Calculated properties

[r2SCAN with HSE06 band edges] rhombohedral BaTiO3, Ru substituting for Ba (RuBa) (remark: less sure for a partly filled d or f shell; the host's gap is unsure): E(4+/2+) - E_VBM = 1.58 eV, E_CBM - E(4+/2+) = 2.38 eV, E(2+/+) - E_VBM = 2.02 eV, E_CBM - E(2+/+) = 1.94 eV, E(+/0) - E_VBM = 2.56 eV, donor ionization energy (+/0) = 1.40 eV